Calculated properties

a proton bound to N at the 180° domain wall on (21-30) in wurtzite AlN, an IDB* with a kink every 2½ cells, whose step moves those kinks, charge +1, one defect per 123 Å² of wall | r2SCAN on r2SCAN+rVV10 geometries (remark: not checked against measurements) | barrier for the same area of wall without the defect: 1.519 eV
wurtzite GaN with O replacing N at the 180° domain wall on (11-20), armchair-type IDB, defect with net charge +1e, defect coverage of one per 114 Å², planar wall displacement | LDA on r2SCAN+rVV10 geometries (remark: not checked against measurements) | barrier for the same area of wall without the defect: 2.277 eV